DFT results

* LiC in #71, gallium replacing carbon, (100)-oriented, in-plane biaxial strain of -1.5%, 1 of 16 sites doped: PBEsol (remark: doubtful: the moment doesn't fit the electron count, so bands are partly filled on this k-mesh) calculated maximum gap around the Fermi energy 0.494 eV, calculated electronic gap between occupied and empty levels 0.000 eV